{"formula": "hexagonal MgCu5", "sg": "#189", "xc": "PBEsol", "ρ_0λ within the basal plane [10⁻¹⁶ Ω m²]": 8.796, "ρ_0λ along c [10⁻¹⁶ Ω m²]": 6.524, "Voigt-Reuss-Hill Poisson ratio ν_VRH": 0.327, "speed of sound (longitudinal, polycrystalline) [km s⁻¹]": 4.822, "v_t (polycrystal) [km s⁻¹]": 2.445, "elastic-constant Debye temperature T_D [K]": 353.1}
{"formula": "tetragonal BaCu2InSn", "sg": "#119", "xc": "PBEsol", "ρ_0λ within the basal plane [10⁻¹⁶ Ω m²]": 10.59, "ρ_0λ along c [10⁻¹⁶ Ω m²]": 23.59, "Voigt-Reuss-Hill Poisson ratio ν_VRH": 0.287, "speed of sound (longitudinal, polycrystalline) [km s⁻¹]": 3.693, "v_t (polycrystal) [km s⁻¹]": 2.020, "elastic-constant Debye temperature T_D [K]": 236.6}
{"formula": "tetragonal AlSc3Ru2", "sg": "#123", "xc": "PBEsol", "ρ_0λ within the basal plane [10⁻¹⁶ Ω m²]": 10.01, "ρ_0λ along c [10⁻¹⁶ Ω m²]": 14.96, "Voigt-Reuss-Hill Poisson ratio ν_VRH": 0.285, "speed of sound (longitudinal, polycrystalline) [km s⁻¹]": 5.809, "v_t (polycrystal) [km s⁻¹]": 3.188, "elastic-constant Debye temperature T_D [K]": 411.7}
{"formula": "rhombohedral PdAgO2", "sg": "#166", "xc": "PBEsol", "ρ_0λ within the basal plane [10⁻¹⁶ Ω m²]": 10.91, "ρ_0λ along c [10⁻¹⁶ Ω m²]": 13.51}
{"formula": "tetragonal HfTaMo2", "sg": "#123", "xc": "r2SCAN", "ρ_0λ within the basal plane [10⁻¹⁶ Ω m²]": 5.183, "ρ_0λ along c [10⁻¹⁶ Ω m²]": 5.607}
{"formula": "tetragonal BaSr3Zn2", "sg": "#99", "xc": "PBEsol", "ρ_0λ within the basal plane [10⁻¹⁶ Ω m²]": 17.19, "ρ_0λ along c [10⁻¹⁶ Ω m²]": 31.00, "Voigt-Reuss-Hill Poisson ratio ν_VRH": 0.213, "speed of sound (longitudinal, polycrystalline) [km s⁻¹]": 3.027, "v_t (polycrystal) [km s⁻¹]": 1.827, "elastic-constant Debye temperature T_D [K]": 181.3}
{"formula": "tetragonal SrScRu2Ge2", "sg": "#99", "xc": "PBEsol", "ρ_0λ within the basal plane [10⁻¹⁶ Ω m²]": 22.10, "ρ_0λ along c [10⁻¹⁶ Ω m²]": 25.72, "Voigt-Reuss-Hill Poisson ratio ν_VRH": 0.268, "speed of sound (longitudinal, polycrystalline) [km s⁻¹]": 4.169, "v_t (polycrystal) [km s⁻¹]": 2.346, "elastic-constant Debye temperature T_D [K]": 283.2}
{"formula": "rhombohedral BaPdNiAl", "sg": "#160", "xc": "PBEsol", "ρ_0λ within the basal plane [10⁻¹⁶ Ω m²]": 10.93, "ρ_0λ along c [10⁻¹⁶ Ω m²]": 31.20, "Voigt-Reuss-Hill Poisson ratio ν_VRH": 0.320, "speed of sound (longitudinal, polycrystalline) [km s⁻¹]": 3.779, "v_t (polycrystal) [km s⁻¹]": 1.945, "elastic-constant Debye temperature T_D [K]": 231.8}
{"formula": "tetragonal CaLa2In", "sg": "#123", "xc": "r2SCAN", "ρ_0λ within the basal plane [10⁻¹⁶ Ω m²]": 14.60, "ρ_0λ along c [10⁻¹⁶ Ω m²]": 29.93}
{"formula": "Ti2NbZn", "sg": "I4/mmm", "xc": "r2SCAN", "ρ_0λ within the basal plane [10⁻¹⁶ Ω m²]": 9.872, "ρ_0λ along c [10⁻¹⁶ Ω m²]": 10.09}
{"formula": "fluorite-type NiSi2", "case": "+3.6% biaxial strain in (111), no Poisson relaxation", "xc": "r2SCAN", "ρ_0λ within the basal plane [10⁻¹⁶ Ω m²]": 12.39, "ρ_0λ along c [10⁻¹⁶ Ω m²]": 14.52, "strain energy [meV per atom]": 36.53, "average in-plane stress (σ_xx + σ_yy)/2 (tensile > 0) [GPa]": 11.27}
{"formula": "NiAu2Zn", "sg": "P4/mmm", "xc": "r2SCAN", "ρ_0λ within the basal plane [10⁻¹⁶ Ω m²]": 13.26, "ρ_0λ along c [10⁻¹⁶ Ω m²]": 27.33}